Q: What does r2SCAN+rVV10 give for Nb2TaTe5 (space group C222_1)?
A: The density is 8.01 g/cm^3, the energy above the convex hull of competing phases is 29 meV/atom, the cohesion energy is 4.78 eV atom⁻¹ and the DOS at EF is 0.39 per eV per atom.

Task: estimate the r2SCAN+U result for MnTiVO4 (space group Imma).
Answer: E_f -2.7 eV atom⁻¹

Task: estimate the r2SCAN+rVV10 result for the (010) surface of GaSe (space group P21/c).
Answer: valence band maximum below the vacuum level 5.8 eV
In the lab, GaSe (phase not stated) shows an ionisation energy of 5.4 eV.

Q: What does DFT-r2SCAN give for CuFe2Mg3Ge3 (space group P4/nmm) (remark: the magnetic order is undecided)?
A: The maximum magnetic moment on an individual atom is 2.72 μB, the magnetisation μ0M is 0.40 T, the Fermi-level spin polarization magnitude is 9 % and the energy of the lowest non-ferromagnetic order relative to the ferromagnetic state is 1.9 meV per magnetic atom.

Task: estimate the r2SCAN+U result for tephroite (manganese(II) orthosilicate).
Answer: maximum magnetic moment on an individual atom 4.26 μB, magnetisation μ0M 0.00 T and energy of the lowest non-ferromagnetic order relative to the ferromagnetic state -23 meV per magnetic atom
Experiment gives it an ordered moment of 2.56 μB (tephroite, single crystal, for Mn, 20 K, M1 site, antiferromagnetic component, in applied magnetic field, polarized neutron diffraction).

Q: What does r2SCAN+U give for Mn2O3 (dimanganese trioxide) (space group Pbca)?
A: The density is 4.94 g/cm^3 and the energy above the convex hull of competing phases is -12 meV/atom.
In experiments on it, the density is 4.89 g/cm³ (α, 298 K).

Task: estimate the r2SCAN+U result for SrCa3Cr4O8 (space group P4/mmm).
Answer: maximum magnetic moment on an individual atom 2.76 μB, magnetisation μ0M 0.00 T and energy of the lowest non-ferromagnetic order relative to the ferromagnetic state -346 meV per magnetic atom

Q: What does PBEsol+DMFT at 600 K with a fixed double counting, paramagnetic give for Ga4PdCr6 (space group I4/mmm) (double counting: fixed, bands: pbesol, kelvin: 600)?
A: The paramagnetic DMFT band gap is 0.0 eV, the DMFT mass renormalization is 1.88, the DMFT electronic specific heat coefficient per formula unit is 57.6 mJ/(mol K²), the largest PM-state long-lived site magnetic moment along one axis calculated with DMFT is 0.92 μB and the maximum root-mean-square z component of the instantaneous local moment in DMFT is 2.33 μB.

Task: estimate the DFT-r2SCAN result for Ta2N (ditantalum nitride) (space group P-3m1).
Answer: modulus of rigidity (G) 120 GPa and tensile modulus 316 GPa
When Ta2N (P63/mmc) is measured, the Young's modulus is 400 GPa (film, vacuum annealed at 600 C, on sapphire, nanoindentation).

Task: estimate the DFT-r2SCAN result for CaSiP2 (space group I-42d).
Answer: E_f -0.8 eV atom⁻¹

Task: estimate the DFT-r2SCAN result for AlNiBa2N3 (space group Cmcm).
Answer: net spin moment 0.0 μB/atom

Q: What does HSE06 with spin-orbit coupling give for SnCdGe2Te4 (space group P4/mmm)?
A: The HSE06+SOC band gap is 0.00 eV.

Task: estimate the DFT-r2SCAN result for Co7AgLa3Sr3O21 (space group R3).
Answer: density 6.59 g/cm^3, energy above the convex hull of competing phases 94 meV/atom, cohesion energy 5.23 eV atom⁻¹ and DOS at EF 0.13 per eV per atom

Q: What does r2SCAN+U+V give for AgKCs2F6 (space group Fm-3m) (element: Ag)?
A: The average U value from linear response theory with r²SCAN is 3.80 eV and the average metal–ligand intersite Hubbard V from linear response (r2SCAN) is 1.80 eV.

Q: What does DFT-r2SCAN give for AlPtMn2 (space group Cmcm)?
A: The cell volume per atom is 14 Å^3/atom.

Task: estimate the r2SCAN+U result for Mn6ZnO7 (space group R3).
Answer: density 4.61 g/cm^3 and energy above the convex hull of competing phases 11 meV/atom